Simulation summary

r²SCAN on HSE06 geometries run on wurtzite gallium(III) nitride (space group P63mc), Cd–Fe complex (Cd_{Ga}–Fe_{Ga}), charge -1, spin 5/2, about Cs symmetry, nucleus: Ga with 4 N at 1.94 to 1.95 Å, 3.19 Å from the atom with the most spin, mean of 2 alike finished: nuclear quadrupole coupling constant (NQCC) of gallium-69 = -2.29 MHz, spin density integrated over the atom's Voronoi cell = 0.010 electrons